Calculated properties

When the Pd₅Te (110) surface [C2/m, monoclinic] (9.2 Å film) is calculated with r²SCAN, the electronic DOS in a window of about ±0.2 eV centered on the Fermi energy is 0.620 states/eV per atom. We ran r²SCAN on Se substituting for I (site 2 of 4) in CdI3 [C2] (1 in 36) and found that its unit-cell edge length a is 13.21 Å, its unit cell dimension b is 6.904 Å, its c is 9.412 Å, its average nearest-neighbor distance at the 2-coordinate dopant site is 2.754 Å and its change in average atomic volume is -0.611 %. We ran PBEsol on Nb₃Co₈Al [Pmmm, orthorhombic] and found that its magnetic moment per atom is 0.03 μB per atom. When the HfMoN₂ (010) surface [Pnma, orthorhombic] (4.5 Å film) is calculated with r²SCAN, the electronic DOS in a window of about ±0.2 eV centered on the Fermi energy is 0.512 states/eV per atom. We ran SevenNet-0 (machine-learned potential) on Ba2Al2P2O [I4/mmm] (remark: doubtful: it relaxed to a cell whose proportions differ from the given one's by over 8%) and found that its volume is 25.9 Å³/atom. When a neutral vacancy on the As sublattice in BaCrNiAs₂ [I4̄m2, tetragonal] (25-atom cell) is calculated with PBEsol, the mean outward NN displacement Δr around the defect is -0.090 Å and the maximum host-atom displacement Δr_max is 0.252 Å. We ran PBEsol on Mn₄CoCu₃Zn₈ [Fmmm, orthorhombic] and found that its magnetic moment per atom is 0.80 μB per atom. When Cu-site Zn in V₃Cu₂ [I4/mmm, tetragonal] (1 in 10) is calculated with r²SCAN, the unit-cell edge length a is 3.015 Å, the c is 13.89 Å, the average nearest-neighbor distance at the 14-coordinate dopant site is 2.719 Å and the change in average atomic volume is 0.649 %. We ran TM on a neutral vacancy on the Se sublattice (site 2 of 6) in a sheet of Pt₂SSe₃ (36-atom cell, from the pure elements) (remark: doubtful: it includes the strain energy of another functional's geometry) and found that its energy of formation is 2.02 eV. We ran rVV10 on Zr-site W in HfZrCGe [P6̄m2, hexagonal] (1 in 8) and found that its electronic DOS in a window of about ±0.4 eV centered on the Fermi energy is 0.400 states/eV per atom. When Mg6InBi5 [P-1] is calculated with BEEF-vdW, the electronic DOS in a window of about ±0.4 eV centered on the Fermi energy is 0.374 states/eV per atom. We ran r²SCAN on a neutral Ag interstitial in Ba₅Ag₂Sn [Fmmm, orthorhombic] (32-atom cell) and found that its maximum host-atom displacement Δr_max is 0.805 Å. We ran LDA on the (001) surface of NiBi2O6 [P42/mnm] (19.5 Å film) (remark: doubtful: it includes the strain energy of another functional's geometry) and found that its surface energy per unit area is 1.18 J/m^2. We ran SevenNet-0 (machine-learned potential) on the Ca₂PdAu (010) surface [P2₁/m, monoclinic] (8.9 Å film) and found that its surface energy per unit area is 0.61 J/m^2. We ran optPBE-vdW on a neutral vacancy on the Ca sublattice in CaCuSn [P31m, trigonal] (27-atom cell) and found that its electronic DOS in a window of about ±0.4 eV centered on the Fermi energy is 0.492 states/eV per atom. We ran r²SCAN on a neutral Sn-on-Si antisite (site 1 of 3) in Sn3Si3CGe5 [Cm] (36-atom cell, from the pure elements) and found that its energy of formation is 0.42 eV.